Calculated properties

According to DFT-HSE06, one F atom replacing one O atom in amorphous Ga-Zn oxide (Ga:Zn atomic ratio 2:1) (mean over 7 sites with 2 Ga around the defect's anion, Fermi level at the conduction band minimum, against ½F2 and ½O2) (remark: a learned potential made the glass; not checked against measurements) has an energy of formation for charge state +1 of 0.07 eV.